| Crystal | Space group | Method | Bulk modulus B [GPa] |
|---|---|---|---|
| orthorhombic HfSiTa | Ima2 | DFT (PBEsol) | 185 |
| rhombohedral AlLu2O6Y | R-3 | DFT (PBEsol) | 144 |